| Compound | System | Theory | Remark | Work function of the uncoated surface [eV] |
|---|---|---|---|---|
| bare Ir(111) | ordered monolayer of the phosphonic acid C11H25O3P (R-PO(OH)2 → RPO3H* + ½ H2, R = undecyl), 4.49 molecules per nm², 2 per cell | BEEF-vdW on rev-vdW-DF2 geometries | not checked against measurements | 5.72 |
| unmodified TiN (100) surface | ordered monolayer of the carboxylic acid C13H23F3O2 (R-COOH → RCOO* + ½ H2, R = 12,12,12-trifluorododecyl), 3.74 molecules per nm², 1 per cell | optB88-vdW on rev-vdW-DF2 geometries | not checked against measurements; noisy by about 0.05 eV | 3.20 |
| bare Al(111) | ordered monolayer of the carboxylic acid C12H24O2 (R-COOH → RCOO* + ½ H2, R = undecyl), 4.84 molecules per nm², 1 per cell | r2SCAN+rVV10 on rev-vdW-DF2 geometries | not checked against measurements | 4.21 |
| pristine Cu(110) | ordered monolayer of the phosphonic acid C12H27O3P (R-PO(OH)2 → RPO3H* + ½ H2, R = dodecyl), 3.72 molecules per nm², 1 per cell | rev-vdW-DF2 | not checked against measurements | 4.73 |
| pristine Rh(111) | ordered monolayer of the phosphonic acid C6H2F5O3P (R-PO(OH)2 → RPO3H* + ½ H2, R = pentafluorophenyl), 4.02 molecules per nm², 2 per cell | optB88-vdW on rev-vdW-DF2 geometries | not checked against measurements; noisy by about 0.05 eV | 5.46 |
| pristine Mo(110) | ordered monolayer of the carboxylic acid C12H25NO2 (R-COOH → RCOO* + ½ H2, R = 11-aminoundecyl), 4.09 molecules per nm², 2 per cell | BEEF-vdW on rev-vdW-DF2 geometries | not checked against measurements | 4.80 |
| bare θ-TaN(0001), Ta termination | ordered monolayer of the amine C4H11N (R-NH2 → RNH2*, R = butyl), 3.84 molecules per nm², 2 per cell | optB88-vdW on rev-vdW-DF2 geometries | not checked against measurements; noisy by about 0.05 eV | 5.26 |
| bare W(110) | ordered monolayer of the carboxylic acid C8H8O2 (R-COOH → RCOO* + ½ H2, R = benzyl), 4.72 molecules per nm², 2 per cell | BEEF-vdW on rev-vdW-DF2 geometries | not checked against measurements | 5.06 |